- VCr3Ir4 (I4/mmm): r2SCAN computed energy gap including spin-orbit interaction 0.00 eV